Simulation summary

Compound & Symmetry & Case & Method & Remark & Result \\
\hline
(1 0 0)-oriented tetragonal SnMg$_{2}$SrSi surface & I4mm & 9.2 Å film & r²SCAN+D3(BJ)-ATM+SOC & - & surface energy 1.0 J m-2 \\
Cu$_{2}$LaP$_{2}$ & - & (10$\bar{1}$1)-oriented film, about 12 Å thick (on the ordered crystal's own axes), with Gd for the outermost La & DFT (r2SCAN) & - & work function 4.4 eV \\
(1 1 0)-oriented tetragonal AgPtY$_{2}$ surface & P4/mmm & 7.4 Å film & SCAN+rVV10 & - & work function 3.3 eV \\
tetragonal YBa$_{2}$O$_{3}$F & P4/nmm & - & TM & doubtful: it includes the strain energy of another functional's geometry & formation energy from the elements -3.3 eV/atom \\
ScAgGe & P-6m2 & (11-20) surface, 4.3 Å film & optPBE-vdW & doubtful: it includes the strain energy of another functional's geometry & surface energy 1.1 J m-2 \\
tetragonal Zn$_{4}$Cu$_{4}$Au & I4/mmm & substitutional silver impurity at the zinc site (AgZn), 1 in 12 & DFT (r2SCAN) & doubtful & DOS within ~0.4 eV of E$_{F}$ 0.288 states/eV per atom \\
trigonal Zr$_{2}$ScBa$_{3}$O$_{9}$ & P$\bar{3}$m1 & substitutional calcium impurity at the barium site (CaBa) (site 2 of 2), 1 in 6 & DFT (r2SCAN) & doubtful: the result may have an error that comes from the set-up or the analysis & average distance from the dopant site to its 12 nearest neighbors 2.917 Å \\
GeCu2O4 & C2/c & S substituting for O, 1 in 16 & GW (G0W0@r²SCAN) & - & calculated widest gap in the density of states around E$_{F}$ 2.427 eV; calculated energy gap between occupied and unoccupied states 2.427 eV \\
monoclinic Pt$_{3}$Rh$_{8}$ & C2/m & neutral vacancy on the rhodium sublattice (VRh) (site 1 of 4), 33-atom cell, Rh-rich & DFT (PBEsol) & - & defect formation energy 1.5 eV \\
(0 0 1)-oriented orthorhombic PdScY surface & Pnma & 8.3 Å film & hybrid DFT (HSE06) & doubtful: it includes the strain energy of another functional's geometry & surface energy 1.2 J m-2 \\
GaAl4P2As3 & Imm2 & (100) surface, 4.0 Å film & hybrid DFT (HSE06) & - & surface energy 0.7 J m-2 \\
tetragonal V$_{8}$O & P4$_{2}$/mnm & - & DFT (PBEsol) & - & incompressibility 215 GPa \\
(1 0 0)-oriented tetragonal PtFe$_{3}$ surface & I4/mmm & 9.1 Å film & DFT (PBEsol) & - & average distance from each atom to its closest neighbor 2.526 Å; slab thickness between the outermost nuclei 7.339 Å; shortest nearest-neighbor distance 2.492 Å \\
YBa$_{2}$S$_{3}$ & - & (010)-oriented film, about 13 Å thick (on the ordered crystal's own axes) & hybrid DFT (HSE06) & - & calculated electronic band gap 0.0 eV \\
rhombohedral Al$_{9}$YCa$_{2}$ & R$\bar{3}$m & - & DFT (PBEsol) & doubtful & DOS within ~0.4 eV of E$_{F}$ 0.407 states/eV per atom \\
tetragonal ordered In$_{0.5}$Ga$_{0.5}$As$_{0.5}$Sb$_{0.5}$ & P$\bar{4}$m2 & substitutional tin impurity at the arsenic site (SnAs) (next to 4 Ga), 1 in 8 & DFT (r2SCAN) & - & lattice parameter along the a axis 4.324 Å; lattice parameter c 12.43 Å; average distance from the dopant site to its 4 nearest neighbors 2.642 Å; volume change per atom 1.194 % \\